Computed values

crystal & space group & case & method & remark & S at carrier concentration 1e+18 cm⁻³ and T = 600 K [uV/K] & S at carrier concentration 1e+19 cm⁻³ and T = 600 K [uV/K] & S at carrier concentration 1e+20 cm⁻³ and T = 600 K [uV/K] & S at carrier concentration 1e+21 cm⁻³ and T = 600 K [uV/K] \\
\hline
AgMg2AlSe4 & I-42m & holes & HSE06 + spin-orbit coupling & - & 784 & 586 & 387 & 189 \\
LiBaZr2F11 & I4/m & electrons & HSE06 + spin-orbit coupling & The electrons are so heavy that they may hop rather than move in bands, which the calculation assumes & -834 & -635 & -437 & -236 \\